compound, case, theory, remark, result
the reaction cymene* → cyclo[C(C(CH3)2)CHCHC(CH3)CHCH]* + H* on Ru(10-11), cymene: p-cymene, optB88-vdW//rev-vdW-DF2, the same calculation in rev-vdW-DF2 missed its lab check, "ETS − EIS, with the adsorbed reactant as initial state 0.23 eV; transition-state energy referenced to the vapour-phase reactant -2.59 eV"
the reaction MoCpN* → MoN* + (Cp)* on Mo(111), -, optB88-vdW//rev-vdW-DF2, the same calculation in rev-vdW-DF2 missed its lab check; DFT didn't follow the whole path, "ETS − EIS, with the adsorbed reactant as initial state 0.95 eV"